First-principles data

aminated monoclinic HfO2(001) slab with 3.8 NH2 and 3.8 OH per nm², both in bridge sites, surface Hf atom (bonded to 5 O, and to F of the adsorbate; 1.4 Å below the adsorbate-free surface's top heavy atom) beside reacted WF6 (split into F5H2NW (with NH2 from the slab, on Hf and O) and F (on Hf)), surface coverage 0.95 nm⁻² by r2SCAN ΔSCF on r2SCAN+rVV10 geometries (remark: its lab check passed, but had no case like this; the surface is metastable, as it has a lower form; other products may be lower; less sure for a transition metal in a compound) => binding energy offset of the hafnium 4f7/2 photoemission peak from the substrate's own peak 0.01 eV, Hf 4f7/2 initial-state shift vs. the substrate line -0.23 eV, final-state (screening) contribution to the Hf 4f7/2 binding energy shift from the substrate line 0.24 eV
Hf0.5Zr0.5O2 with the monoclinic P21/c structure, N incorporated on 3.12% of anion sites, O-site vacancies (1.56%) providing charge compensation, polar-phase (111) in-plane lattice, ε_∥ = -2%, this phase in its lowest-energy epitaxial orientation, single quasirandom Hf16Zr16O61N2 supercell by DFT-r2SCAN (remark: not checked against measurements; the monoclinic phase is strongly distorted) => relative energy (polar Pca2_1 film = 0) -11.1 meV per formula unit
hexagonal Ti in P63/mmc, substitutional Ni by PBEsol on r2SCAN geometries (remark: not checked against measurements) => E_sol(Ni) vs. bulk Ni -0.11 eV
rutile TiO2 in P42/mnm, substitutional Cr on the Ti site, charge -1, spin 3/2, about D2h symmetry, nucleus: Ti with 6 O at 1.89 to 2.00 Å, 2.91 Å from the atom with the most spin, mean of 2 alike by DFT-HSE06 => spin density integrated over the atom's Voronoi cell 0.008 electrons, N_s↑ − N_s↓ in the atom's PAW sphere 0.001 electrons, d-orbital spin population in the atom's PAW sphere 0.007 electrons
Ti-decorated Σ3 (111)[1-10] STGB of BCC W, dopant on W site, 2.87 dopant atoms/nm² by PBEsol+SOC + Landauer transport (remark: the same calculation in r2SCAN missed its lab check on pure metals' clean boundaries; the solute hardly binds there; the solute's site lies off the boundary plane; the functionals differ widely on the added resistance; may not be converged) => solute contribution to the specific grain boundary resistance 0.15 fΩ m², Sharvin-corrected specific resistance 1.59 fΩ m², electron reflection coefficient R (mean) 55.8 %, area-normalized Landauer conductance 0.3505 ×10¹⁵ S/m²
amorphous-phase In2O3, In atom (bonded to 6 O at 2.12 to 2.26 Å), quenched structure 5, no defects by HSE06 on r2SCAN geometries (remark: such values missed their lab check, which had only other elements; a learned potential made the glass) => ¹¹⁵In C_Q 205 MHz
additional B atom in a-Ta2N, in one cell, at the most stable site, with nearby atoms Ta 2.30, Ta 2.40, Ta 2.43, Ta 2.43, Ta 2.46, Ta 2.47, Ta 2.48, Ta 2.83 Å away by DFT-r2SCAN (remark: a most stable site has a host atom moved to another place, and a lower one may have been missed; a learned potential made the glass) => ω_min of the three B vibrational modes in the frozen-host approximation 435 cm^-1, B local vibrational mode (LVM) frequency (middle of three, fixed host) 468 cm^-1, B vibrational frequency (frozen host, highest of three modes) 608 cm^-1
Zn5 cluster on freestanding monolayer MoS2 with one in 16 top S atoms missing, unreacted on the surface by r2SCAN+rVV10 (remark: this method missed its lab check; the flat form isn't level) => relative energy of the upright or heaped isomer with respect to the flat-lying isomer -0.61 eV